Simulation summary

formula; space group; theory; result; lab value
Cu3Sr5; I4/mcm; r²SCAN; energy of formation 0.0 eV per atom; -
MnFeZn2; I4/mmm; r²SCAN; "field gradient Vzz (Mn) 3.78 ×10²¹ V/m²; field gradient's asymmetry (Mn) 0.00; quadrupole coupling size (Mn) 30.2 MHz; highest NQR line (Mn) 9.05 MHz; field gradient Vzz (Fe) 6.68 ×10²¹ V/m²; field gradient's asymmetry (Fe) 0.00"; -
HgI2; Cmc2_1; r2SCAN+rVV10; "electron mass (along c) 0.51 m_e; electron mass (along b) 1.1 m_e; electron mass (along a) 1.2 m_e"; HgI2 (phase not stated): electron mass = 0.39 m_e (along c, polaron mass, at 5 K or lower, cyclotron resonance), electron mass = 0.37 m_e (single crystal, in the basal plane, 1.2 K, cyclotron resonance)
HfPu2Cs2Se6; C2/m; r2SCAN+rVV10; "quadrupole coupling size (Hf) 138 MHz; highest NQR line (Hf) 29.3 MHz"; -
AuPd3La2Ge4; P-4m2; r²SCAN; "colour CIELAB (L*) 75; colour CIELAB (a*) -4; colour CIELAB (b*) 6; colour CIELAB (C*) 8"; -
NiCu2Tl2F6; C2/m; r2SCAN+U; calculated band gap 1.7 eV; -
NiTa4B; P4/mcc; r²SCAN; resistivity times mean free path along worst axis 29.8 ×10⁻¹⁶ Ω m²; -
CuRh5Ti4; P4/mmm; r²SCAN; "mean Bader basin volume (Ti) 9.3 Å³; mean Bader basin volume (Rh) 18.9 Å³; mean Bader basin volume (Cu) 11.6 Å³"; -
SnRb2Sb; Pbcm; r2SCAN+rVV10; "plasma frequency 2.04 eV; rms Fermi velocity 6.21 ×10⁵ m/s; resistivity times mean free path 94.2 ×10⁻¹⁶ Ω m²; lowest plasma frequency 0.48 eV; highest plasma frequency 3.46 eV; resistivity times mean free path along best axis 36.7 ×10⁻¹⁶ Ω m²"; -
Zn4AgPt3Sr2; P-4m2; r²SCAN; "permittivity at 633 nm (ε1) -10; permittivity at 633 nm (ε2) 17"; -
Sc4Ag3Al; P4/mmm; r²SCAN; "permittivity at 633 nm (ε1) -3.6; permittivity at 633 nm (ε2) 12"; -
IrSnSe4; C2/m; r2SCAN+rVV10; "electrons per atom (filled shells, Sn 5s) 1.4; band centre from the Fermi level (filled shells, Sn 5s) -7.20 eV; electrons per atom (filled shells, Sn 5p) 2.0; electrons per atom (filled shells, Ir 5d) 7.6; band centre from the Fermi level (filled shells, Ir 5d) -2.63 eV; electrons per atom (filled shells, Se 4p) 4.3"; -
Sn3HgSbAs; P2_1/m; r2SCAN+rVV10; "unscreened plasma energy of free electrons 6.24 eV; least unscreened plasma energy over polarisations 5.08 eV; lowest plasmon 13.95 eV; plasmonic quality −ε1/ε2 at 633 nm 1.2; sunlight absorbed by an opaque piece 17 %; daylight through a 10 nm film 14 %"; -
C12H8Ag2FeN8; C2/c; r2SCAN+rVV10; "electron density of states mass 7.5 m_e; effective density of conduction states at 300 K 5.1e+20 per cm³; distance to the next conduction band 0.00 eV; hole mass 8.8 m_e; hole density of states mass 8.7 m_e; effective density of valence states at 300 K 6.4e+20 per cm³"; -
IrInBaO6; P312; r²SCAN; largest spin moment within a sphere 0.70 μB; -
Pu2Na2KO7; Cmcm; r²SCAN; "energy above hull 81 meV/atom; cohesive energy 4.98 eV/atom; density 6.31 g/cm³; formation energy with spin-orbit coupling -2.599 eV/atom"; -